First-principles data

Crystal & Symmetry & Case & Theory & Work function [eV] \\
\hline
cubic MgCu$_4$In(111) surface & F-43m & top layer 3 Cu, then Mg & DFT-r2SCAN & 4.55 \\
Pd4S & P-421c & (101) surface, ending in Pd over Pd and 2 Pd & DFT-r2SCAN & 4.82 \\